r2SCAN+rVV10 predicts that the Mnᵢ defect in rhombohedral bismuth(III) selenide has a d_min(Mn–Se), q = +2 of 2.69 Å.